Simulation summary

## In6GaSnP6 in R3, distant pair
r2SCAN results
E<sub>int</sub> of the pair (< 0 for attraction): -0.371 eV

## TaNb<sub>7</sub>C<sub>4</sub> in Cm, #8, pair arrangement: intermediate
HSE06 results
remark: doubtful: it includes the strain energy of another functional's geometry
E<sub>int</sub> of the pair (< 0 for attraction): -0.080 eV

## Fe8CoPt5Ni2 in P-1, far pair
PET-OMat-S (machine-learned potential) results
remark: doubtful: the cell, or its vacuum, may be too small for this result
E<sub>int</sub> of the pair (< 0 for attraction): 0.000 eV

## Mg<sub>2</sub>Ag<sub>2</sub>Ga<sub>2</sub>Se<sub>5</sub>I in Cm, #8, pair arrangement: intermediate
r2SCAN results
remark: doubtful
E<sub>int</sub> of the pair (< 0 for attraction): -0.380 eV

## Ge23Se in P1, far pair
PET-OMAD-S (machine-learned potential) results
remark: doubtful: the cells may differ in a second way, such as a distortion that only some of them made, so their differences needn't come from the stated change
E<sub>int</sub> of the pair (< 0 for attraction): 0.016 eV

## GaSn<sub>7</sub>Si<sub>6</sub>Ge<sub>10</sub> in P1, #1, pair arrangement: intermediate
GFN1-xTB (tight binding) results
remark: doubtful: it includes the strain energy of another functional's geometry
E<sub>int</sub> of the pair (< 0 for attraction): 0.241 eV

## Zr<sub>10</sub>Mo<sub>10</sub>B<sub>2</sub>C<sub>13</sub> in P1, #1, widely separated impurity pair
HSE06 results
remark: doubtful: it includes the strain energy of another functional's geometry
E<sub>int</sub> of the pair (< 0 for attraction): 0.275 eV

## In2Ga13Al9N15P9 in P31m, far pair
PBEsol results
remark: doubtful: the cells may differ in a second way, such as a distortion that only some of them made, so their differences needn't come from the stated change
E<sub>int</sub> of the pair (< 0 for attraction): -1.065 eV

## MgAl<sub>11</sub>N<sub>8</sub>As<sub>4</sub> in P3m1, #156, pair arrangement: intermediate
PBEsol+D3(BJ) results
remark: doubtful: it includes the strain energy of another functional's geometry
E<sub>int</sub> of the pair (< 0 for attraction): 0.416 eV

## Sr<sub>9</sub>LaPd<sub>4</sub>In<sub>2</sub> in C2/m, #12, widely separated impurity pair
PET-MAD-S 1.6 (machine-learned potential) results
E<sub>int</sub> of the pair (< 0 for attraction): 0.038 eV

## La3Co3Ni3As5P in P2, far pair
PBEsol results
remark: doubtful: the reference from which the result counts may be unsound
E<sub>int</sub> of the pair (< 0 for attraction): 0.143 eV

## Zr9Mo3PdRh5 in P312, far pair
HSE06 results
remark: doubtful: it includes the strain energy of another functional's geometry
E<sub>int</sub> of the pair (< 0 for attraction): -0.209 eV

## Ag9Cu9Al16In2 in Cm, close pair
r2SCAN+rVV10 results
remark: doubtful: it includes the strain energy of another functional's geometry
E<sub>int</sub> of the pair (< 0 for attraction): -0.191 eV

## Ti8Al7Ge in Imma, far pair
PET-MAD-S 1.6 (machine-learned potential) results
E<sub>int</sub> of the pair (< 0 for attraction): 0.041 eV

## NaZn<sub>7</sub>O<sub>8</sub> in Fmm2, #42, near pair
SCAN+rVV10 results
remark: doubtful: it includes the strain energy of another functional's geometry
E<sub>int</sub> of the pair (< 0 for attraction): 0.241 eV

## La<sub>7</sub>Pt<sub>28</sub>Al<sub>19</sub>Sn<sub>2</sub> in P1, #1, widely separated impurity pair
optB88-vdW results
remark: doubtful: it includes the strain energy of another functional's geometry
E<sub>int</sub> of the pair (< 0 for attraction): -1.359 eV

## Mg<sub>3</sub>Zn<sub>18</sub>S<sub>9</sub>P<sub>2</sub>Te<sub>10</sub> in P1, #1, pair arrangement: intermediate
PET-OMAD-S+D3(BJ) (machine-learned potential) results
remark: doubtful: the cells may differ in a second way, such as a distortion that only some of them made, so their differences needn't come from the stated change
E<sub>int</sub> of the pair (< 0 for attraction): 0.356 eV

## TiSn3SAsSe6 in Cm, far pair
HSE06+D3(BJ) results
remark: doubtful: it includes the strain energy of another functional's geometry
E<sub>int</sub> of the pair (< 0 for attraction): 0.079 eV

## Mg25Sn2Te27 in Imm2, middle pair
HSE06 results
E<sub>int</sub> of the pair (< 0 for attraction): -0.063 eV

## Zr<sub>10</sub>Ti<sub>2</sub>PdIn<sub>3</sub> in Pmm2, #25, near pair
r2SCAN+SOC results
remark: doubtful: it includes the strain energy of another functional's geometry
E<sub>int</sub> of the pair (< 0 for attraction): -0.072 eV

## Mg<sub>8</sub>O<sub>2</sub>AsS<sub>5</sub> in P1, #1, near pair
r2SCAN+D3(BJ)-ATM results
E<sub>int</sub> of the pair (< 0 for attraction): -1.281 eV

## Zr<sub>6</sub>Ni<sub>2</sub>Si<sub>5</sub>Ge in P1, #1, pair arrangement: intermediate
r2SCAN results
remark: doubtful: the reference from which the result counts may be unsound
E<sub>int</sub> of the pair (< 0 for attraction): 0.120 eV

## Ga<sub>4</sub>Al<sub>4</sub>ON<sub>7</sub> in R3m, #160, pair arrangement: intermediate
optB88-vdW results
remark: doubtful: it includes the strain energy of another functional's geometry
E<sub>int</sub> of the pair (< 0 for attraction): 0.434 eV

## Sn<sub>2</sub>Ge<sub>2</sub>BSi<sub>7</sub> in P1, #1, pair arrangement: intermediate
r2SCAN results
remark: doubtful: the reference from which the result counts may be unsound
E<sub>int</sub> of the pair (< 0 for attraction): 0.226 eV